Simulation summary

When intermetallic LaUBe26 in F432 is calculated with r²SCAN, the formation enthalpy is -0.1 eV per atom.
When C8H10Cd2N4O10S in P-1 is calculated with r2SCAN+rVV10, the CBM effective mass is 7.20 m0.
We ran r²SCAN on AgIrSbO6 in P-31c and found that its DOS at the Fermi level is 0.22 per eV per atom.
We ran r²SCAN on Y6ScIn2 in C2/m and found that its average Y Bader charge is 0.54 e, its average Sc Bader charge is 0.79 e and its average In Bader charge is -2.01 e.